When Cd_Sn (site 2 of 2) in Fe-Sn compound FeSn₂ [Fmmm] (1 in 24) is calculated with DFT (LDA) (remark: doubtful: it includes the strain energy of another functional's geometry), the energy of substitution is 0.36 eV.

When a thin (100)-oriented layer of Ca-Au-Ga-Al compound CaAu₂GaAl (about 8 Å thick) is calculated with DFT-HSE06, the theoretical VBM–CBM gap is 0.00 eV.

When the Sc-Fe-Pt compound Sc₂FePt [P4/mmm] is calculated with PET-OMat-S (machine-learned potential), the atomic volume is 16.5 Å3/atom.

When PrFeSi [P4/nmm] is calculated with DFT-PBEsol, the atomic volume is 17.5 Å3/atom.